Formula & Symmetry & Theory & Result \\
\hline
Bi2O3 & P21/c & r2SCAN & mean electron effective mass 1.30 m_e \\
rhombohedral RaThAs2 & No. 166 & r²SCAN+rVV10 & distance to the next valence band 0.00 eV \\
tetragonal Y3TiPd12 & No. 123 & r2SCAN & states at the Fermi level 0.30 per eV per atom \\
Y3Ge6N11 & P4bm & r2SCAN & electron mass (in the ab plane) 0.64 m_e; electron mass (along c) 0.87 m_e \\
La8CoRh2 & C2/m & r2SCAN & net magnetic moment 0.06 μB/atom \\
monoclinic FrRbVS3 & No. 12 & HSE06 & calculated least direct gap 2.15 eV; calculated band gap with spin-orbit coupling 2.04 eV; calculated least direct gap with spin-orbit coupling 2.15 eV \\
CsInCl2 & C2/m & r²SCAN+rVV10 shifted to the HSE06 gap & onset of direct absorption at 1 per μm 3.50 eV; calculated onset above band gap 0.08 eV; onset of direct absorption at 10 per μm 3.95 eV; direct absorption at 589 nm 0.00 per μm; efficiency of an ideal solar cell 0.5 μm thick by direct absorption 1.2 % \\
tetragonal BaSrGe & No. 129 & r2SCAN & formation energy -0.63 eV/atom \\
hexagonal Hf4InGeN2 & No. 187 & r2SCAN & shear modulus 90.3 GPa; Young's modulus 229 GPa; Poisson ratio 0.27; density 12.1 g/cm³; hydrostatic bulk modulus 166 GPa; universal anisotropy index 0.29 \\
triclinic KTaSiS5 & No. 2 & r2SCAN & hole mass (at 4° from a) 0.65 m_e; hole mass (at 15° from the normal to the ab plane) 1.7 m_e; hole mass (at 22° from b) 3.3 m_e \\
D022 HfAl3 & I4/mmm & r2SCAN & reflectance (450 nm) 56 %; reflectance (550 nm) 54 %; reflectance (633 nm) 48 %; reflectance (650 nm) 48 % \\
monoclinic (H3O)4(SO4)2·9H2O & No. 8 & r²SCAN+rVV10 & mean Bader basin volume (H) 1.5 Å³; mean Bader basin volume (S) 3.5 Å³; mean Bader basin volume (O) 17.9 Å³ \\